{"compound": "MoO(CH₃)Cl₃* + H* → MoOCl₃* + CH₄* on Mo(321)", "method": "optB88-vdW//rev-vdW-DF2", "remark": "this method puts whole depositions too far uphill", "ΔE of reaction with adsorbates at infinite separation [eV]": -0.17}
{"compound": "a-HfO₂ with an OH site density of 6.7 sites/nm²", "system": "reaction HfCl4 → HfCl3* + Cl* at a full inhibitor layer of HCOOH (bound by HCOOH + OH* → CHO2* + H2O; 6.7 per nm²), less one molecule per cell,, 1.19 nm² cell", "method": "r2SCAN+rVV10", "remark": "not checked against measurements; one patch of a glass that a learned potential made; other bonds change too", "ΔE, separated reactants → adsorbed products [eV]": -1.81}
{"compound": "clean (110) surface of tungsten", "system": "reaction Mo(PhEt)2 → C16H19Mo* + H* (by C-H scission; Mo(PhEt)2 = bis(ethylbenzene)molybdenum) at a full inhibitor layer of ethanol (bound by EtOH → C2H5O* + ½ H2; 6.7 per nm²), less one molecule per cell,, 1.48 nm² cell", "method": "rev-vdW-DF2//r2SCAN+rVV10", "remark": "not checked against measurements; the inhibitors move aside, over an unknown barrier; the reference layer relaxed to a lower form", "ΔE, separated reactants → adsorbed products [eV]": 0.10}
{"compound": "the reaction SiCl2F2* → SiCl2F* + F* on Si-terminated Mo3Si(110)", "method": "r2SCAN+rVV10//rev-vdW-DF2", "remark": "not checked against measurements", "ΔE of reaction with adsorbates at infinite separation [eV]": -0.62}